Ag_Cu at the (101)[010] symmetric tilt grain boundary in θ-CuAl2 (substituting for Cu 2.0 Å from the boundary plane, one solute atom per 0.92 nm²) was studied in r²SCAN (remark: not checked against measurements; a lower structure of the clean boundary exists), where its segregation energy from a substitutional site in bulk CuAl2 (negative if bound) equals -0.15 eV.